First-principles data

formula & case & functional & remark & overlayer-induced change in work function ΔW [eV] \\
\hline
bare Ni(111) substrate & ordered monolayer of the phosphonic acid C6H7O3P (R-PO(OH)2 → RPO3* + H2, R = phenyl), areal density 3.85 nm⁻², 2-molecule supercell & BEEF-vdW on rev-vdW-DF2 geometries & this kind of calculation missed its lab check; such changes were mostly too negative & -1.06 \\